Si at the Σ9 (114)[1-10] symmetric tilt grain boundary in bcc W, one solute atom per 0.85 nm²
functional: r2SCAN meta-GGA
remark: not checked against measurements
surface segregation energy from a substitutional site in bulk W, solute at its most stable site on either fracture surface (negative if bound): -2.87 eV